r²SCAN run on amorphous InGaZnO4 (a-InGaZnO4), Zn atom (bonded to 4 O; 2.47 Å from the defect) at interstitial H (charge -1; as H on metal; nearest metals Zn at 1.6 Å, In at 2.0 Å, Zn at 2.5 Å, Zn at 2.5 Å and Ga at 3.0 Å) (remark: not checked against measurements; a learned potential made the glass; usually not the lowest form at this charge; without the cell's charged background, about 0.2 eV higher per unit of positive charge; with the core hole its sign may differ) finished: initial-state contribution to the Zn 1s binding energy shift from the average over Zn atoms in the defect-free film = -0.39 eV, defect-induced initial-state shift in the Zn 1s binding energy of the same atom = -0.19 eV
r²SCAN run on amorphous GaZnO_x (Ga/Zn = 1/1), Zn atom (bonded to 4 O; 3.89 Å from the defect) at interstitial H (charge +1; as a hydroxyl; nearest metals Ga at 2.2 Å, Zn at 2.4 Å, Zn at 2.5 Å, Zn at 2.6 Å and Ga at 2.7 Å) (remark: not checked against measurements; a learned potential made the glass; without the cell's charged background, about 0.2 eV higher per unit of positive charge; with the core hole its sign may differ) finished: initial-state contribution to the Zn 1s binding energy shift from the average over Zn atoms in the defect-free film = -0.33 eV, defect-induced initial-state shift in the Zn 1s binding energy of the same atom = -0.03 eV
r²SCAN run on amorphous mixed oxide of indium, gallium and zinc in the atomic proportions 1:3:6, Zn atom (bonded to 3 O; to 4 O without the defect; 1.87 Å from the defect) at an O vacancy (charge 0; the missing O was bonded to 1 Ga and 3 Zn; nearest metals Ga at 1.6 Å, Zn at 1.6 Å, Zn at 1.9 Å, Zn at 2.5 Å and Zn at 3.3 Å) (remark: not checked against measurements; a learned potential made the glass; with the core hole its sign may differ) finished: initial-state contribution to the Zn 1s binding energy shift from the average over Zn atoms in the defect-free film = 0.67 eV, defect-induced initial-state shift in the Zn 1s binding energy of the same atom = 0.78 eV
r²SCAN run on amorphous mixed oxide of indium, gallium and zinc in the atomic proportions 3:2:1, Zn atom (bonded to 4 O; 3.43 Å from the defect) at an O vacancy holding two H (charge +2; as one H on metal and a hydroxyl; the missing O was bonded to 2 In, 1 Ga and 1 Zn; nearest metals Ga at 1.9 Å, Zn at 2.4 Å, In at 2.7 Å, In at 3.0 Å and In at 3.7 Å) (remark: not checked against measurements; a learned potential made the glass; without the cell's charged background, about 0.2 eV higher per unit of positive charge; with the core hole its sign may differ) finished: initial-state contribution to the Zn 1s binding energy shift from the average over Zn atoms in the defect-free film = 0.05 eV, defect-induced initial-state shift in the Zn 1s binding energy of the same atom = -0.05 eV
r²SCAN run on amorphous InZnO_x (In/Zn = 1/5), Zn atom (bonded to 4 O; 3.49 Å from the defect) at an O vacancy holding two H (charge 0; as two H on metals; the missing O was bonded to 3 In; nearest metals In at 2.0 Å, In at 2.3 Å, In at 2.8 Å, Zn at 3.5 Å and Zn at 3.6 Å) (remark: not checked against measurements; a learned potential made the glass; with the core hole its sign may differ) finished: initial-state contribution to the Zn 1s binding energy shift from the average over Zn atoms in the defect-free film = 0.03 eV, defect-induced initial-state shift in the Zn 1s binding energy of the same atom = 0.11 eV
r²SCAN run on amorphous In-Ga-Zn oxide (In:Ga:Zn = 5:1:6), Zn atom (with a share of the trapped electrons; neighbours O at 1.93, 2.03 and 2.08 Å; nearest metal In at 2.59 Å; 4.19 Å from the defect) at interstitial H (charge -1; as a hydroxyl; nearest metals In at 2.6 Å, Zn at 2.6 Å, In at 2.7 Å, Zn at 2.7 Å and In at 2.8 Å) (remark: not checked against measurements; a learned potential made the glass; the structure isn't a minimum in HSE06; it may ionize in a larger cell; metals trap two of the electrons, and in HSE06 such forms are almost never as stable as charge +1; without the cell's charged background, about 0.2 eV higher per unit of positive charge; with the core hole its sign may differ) finished: initial-state contribution to the Zn 1s binding energy shift from the average over Zn atoms in the defect-free film = 0.77 eV, defect-induced initial-state shift in the Zn 1s binding energy of the same atom = 0.64 eV
r²SCAN run on amorphous In-Ga-Zn oxide (In:Ga:Zn = 1:1:4), Zn atom (neighbours O at 1.92, 1.96, 1.97 and 2.08 Å; nearest metal In at 2.89 Å; 2.33 Å from the defect) at interstitial H (charge +1; as a hydroxyl; nearest metals Zn at 2.3 Å, Zn at 2.4 Å, Zn at 2.5 Å, Zn at 2.6 Å and In at 2.7 Å) (remark: not checked against measurements; a learned potential made the glass; without the cell's charged background, about 0.2 eV higher per unit of positive charge; with the core hole its sign may differ) finished: initial-state contribution to the Zn 1s binding energy shift from the average over Zn atoms in the defect-free film = 0.16 eV, defect-induced initial-state shift in the Zn 1s binding energy of the same atom = 0.47 eV
r²SCAN run on amorphous In-Ga-Zn oxide (In:Ga:Zn = 2:1:3), Zn atom (bonded to 4 O; to 3 O without the defect; 2.93 Å from the defect) at an O vacancy (charge +2; the missing O was bonded to 2 In, 1 Ga and 1 Zn; nearest metals In at 2.2 Å, Ga at 2.3 Å, In at 2.3 Å, Zn at 2.9 Å and Zn at 3.4 Å) (remark: not checked against measurements; a learned potential made the glass; includes a lasting rearrangement of the glass; without the cell's charged background, about 0.2 eV higher per unit of positive charge; with the core hole its sign may differ) finished: initial-state contribution to the Zn 1s binding energy shift from the average over Zn atoms in the defect-free film = 0.56 eV, defect-induced initial-state shift in the Zn 1s binding energy of the same atom = -0.37 eV
r²SCAN run on amorphous InZnO_x (In/Zn = 1/3), Zn atom (bonded to 4 O; to 5 O without the defect; 2.43 Å from the defect) at an O vacancy holding one H (charge +1; as H on metal; the missing O was bonded to 1 In and 3 Zn; nearest metals Zn at 2.0 Å, Zn at 2.0 Å, In at 2.4 Å, Zn at 2.4 Å and Zn at 3.2 Å) (remark: not checked against measurements; a learned potential made the glass; without the cell's charged background, about 0.2 eV higher per unit of positive charge; with the core hole its sign may differ) finished: initial-state contribution to the Zn 1s binding energy shift from the average over Zn atoms in the defect-free film = 0.57 eV, defect-induced initial-state shift in the Zn 1s binding energy of the same atom = 0.35 eV
r²SCAN run on amorphous mixed oxide of indium, gallium and zinc in the atomic proportions 4:2:3, Zn atom (bonded to 4 O; to 5 O without the defect; 2.43 Å from the defect) at an O vacancy holding one H (charge +1; as H on metal; the missing O was bonded to 3 In and 1 Zn; nearest metals In at 2.1 Å, In at 2.3 Å, Zn at 2.4 Å, In at 2.7 Å and Zn at 3.1 Å) (remark: not checked against measurements; a learned potential made the glass; without the cell's charged background, about 0.2 eV higher per unit of positive charge; with the core hole its sign may differ) finished: initial-state contribution to the Zn 1s binding energy shift from the average over Zn atoms in the defect-free film = 0.54 eV, defect-induced initial-state shift in the Zn 1s binding energy of the same atom = 0.64 eV
r²SCAN run on amorphous mixed oxide of indium, gallium and zinc in the atomic proportions 5:1:3, Zn atom (bonded to 4 O; to 5 O without the defect; 2.73 Å from the defect) at interstitial H (charge -1; as H on metal; nearest metals In at 1.8 Å, In at 2.3 Å, In at 2.4 Å, Zn at 2.7 Å and In at 3.4 Å) (remark: not checked against measurements; a learned potential made the glass; usually not the lowest form at this charge; includes a lasting rearrangement of the glass; without the cell's charged background, about 0.2 eV higher per unit of positive charge; with the core hole its sign may differ) finished: initial-state contribution to the Zn 1s binding energy shift from the average over Zn atoms in the defect-free film = -0.16 eV, defect-induced initial-state shift in the Zn 1s binding energy of the same atom = 0.15 eV
r²SCAN run on amorphous mixed oxide of indium, gallium and zinc in the atomic proportions 2:1:1, Zn atom (neighbours O at 1.94, 1.98 and 1.98 Å; H at 1.61 Å; nearest metal Zn at 2.82 Å; 1.61 Å from the defect) at interstitial H (charge -1; as H on metal; nearest metals Zn at 1.6 Å, Zn at 1.7 Å, In at 2.6 Å, Ga at 2.9 Å and Zn at 3.2 Å) (remark: not checked against measurements; a learned potential made the glass; usually not the lowest form at this charge; includes a lasting rearrangement of the glass; without the cell's charged background, about 0.2 eV higher per unit of positive charge; with the core hole its sign may differ) finished: initial-state contribution to the Zn 1s binding energy shift from the average over Zn atoms in the defect-free film = 0.58 eV, defect-induced initial-state shift in the Zn 1s binding energy of the same atom = 0.51 eV
r²SCAN run on amorphous Ga-Zn oxide (Ga:Zn = 1:5), Zn atom (with a share of the trapped electrons; neighbours O at 1.95 and 2.11 Å; H at 2.01 Å; nearest metal Ga at 2.39 Å; 1.44 Å from the defect) at an O vacancy holding one H (charge -1; as H on metal; the missing O was bonded to 1 Ga and 3 Zn; nearest metals Zn at 1.4 Å, Zn at 1.9 Å, Zn at 2.0 Å, Ga at 2.3 Å and Zn at 3.3 Å) (remark: not checked against measurements; a learned potential made the glass; it may ionize in a larger cell; metals trap two of the electrons, and in HSE06 such forms are almost never as stable as charge +1; without the cell's charged background, about 0.2 eV higher per unit of positive charge; with the core hole its sign may differ) finished: initial-state contribution to the Zn 1s binding energy shift from the average over Zn atoms in the defect-free film = 0.94 eV, defect-induced initial-state shift in the Zn 1s binding energy of the same atom = 0.91 eV
r²SCAN run on amorphous mixed oxide of indium, gallium and zinc in the atomic proportions 3:1:2, Zn atom (bonded to 3 O; to 4 O without the defect; 3.76 Å from the defect) at interstitial H (charge -1; as a hydroxyl; nearest metals Ga at 2.3 Å, In at 2.7 Å, In at 2.7 Å, Zn at 3.1 Å and In at 3.2 Å) (remark: not checked against measurements; a learned potential made the glass; metals trap two of the electrons, and in HSE06 such forms are almost never as stable as charge +1; includes a lasting rearrangement of the glass; without the cell's charged background, about 0.2 eV higher per unit of positive charge; with the core hole its sign may differ) finished: initial-state contribution to the Zn 1s binding energy shift from the average over Zn atoms in the defect-free film = 0.44 eV, defect-induced initial-state shift in the Zn 1s binding energy of the same atom = 0.55 eV
r²SCAN run on amorphous mixed oxide of indium, gallium and zinc in the atomic proportions 1:3:2, Zn atom (bonded to 4 O; 3.63 Å from the defect) at interstitial H (charge -1; as a hydroxyl; nearest metals Zn at 2.4 Å, In at 2.7 Å, In at 2.8 Å, Ga at 2.8 Å and Ga at 3.0 Å) (remark: not checked against measurements; a learned potential made the glass; it may ionize in a larger cell; metals trap two of the electrons, and in HSE06 such forms are almost never as stable as charge +1; without the cell's charged background, about 0.2 eV higher per unit of positive charge; with the core hole its sign may differ) finished: initial-state contribution to the Zn 1s binding energy shift from the average over Zn atoms in the defect-free film = -0.03 eV, defect-induced initial-state shift in the Zn 1s binding energy of the same atom = 0.07 eV
r²SCAN run on amorphous mixed oxide of indium, gallium and zinc in the atomic proportions 1:2:1, Zn atom (bonded to 4 O and 1 H; to 5 O without the defect; 1.86 Å from the defect) at an O vacancy holding one H (charge +1; as H on metal; the missing O was bonded to 1 In, 1 Ga and 1 Zn; nearest metals Ga at 1.7 Å, Zn at 1.9 Å, In at 2.9 Å, Zn at 3.5 Å and Ga at 3.5 Å) (remark: not checked against measurements; a learned potential made the glass; includes a lasting rearrangement of the glass; without the cell's charged background, about 0.2 eV higher per unit of positive charge; with the core hole its sign may differ) finished: initial-state contribution to the Zn 1s binding energy shift from the average over Zn atoms in the defect-free film = 0.56 eV, defect-induced initial-state shift in the Zn 1s binding energy of the same atom = 0.78 eV